Calculated properties

At the r²SCAN+rVV10 level, a ferroelectric o-phase (Pca21) Hf₀.₅Zr₀.₅O₂ (001) layer between two grounded O-terminated IrO₂ (100) contacts (8 cation planes thick, ordered alloy, rutile IrO2 strained to fit the film, abrupt single-domain model, polarization counted from cubic fluorite, with 1/2 O added and 1/2 H added for each outermost cation at its top interface, polarized away from the top interface, at the interface that the polarization points away from) (remark: not checked against measurements; the film reconstructed here) shows a height of the film's outermost O atom relative to its last cation plane of 1.48 Å.